First-principles data

Calculations on Ba2MgZn3Si4 in P-4m2 with HSE yield a K$_{0}$ of 60 GPa.

Calculations on Hf$_{2}$Pt$_{3}$S$_{7}$Se$_{3}$ in Cm, monoclinic with rVV10 yield a K$_{0}$ of 39 GPa.

Calculations on Co$_{2}$Pt$_{2}$NiRh$_{2}$ in Pm, monoclinic with SevenNet-l3i5 (machine-learned potential) yield a K$_{0}$ of 242 GPa.

Calculations on KPbF$_{2}$Br in Cmcm, orthorhombic with PET-MAD-S 1.6 (machine-learned potential) yield a K$_{0}$ of 26 GPa.

Calculations on K$_{2}$LaO$_{6}$I in Fm-3m, cubic with GGA-PBEsol yield a K$_{0}$ of 113 GPa.

With MACE-MPA-0 (machine-learned potential), we obtain for Sn2SO3 in R-3m a K$_{0}$ of 64 GPa.

With GGA-PBEsol, we obtain for Sc$_{6}$AlGaO in F-43m, cubic a K$_{0}$ of 85 GPa.

With GGA-PBEsol, we obtain for KRbMnF$_{5}$ in Pmmm, orthorhombic a K$_{0}$ of 22 GPa.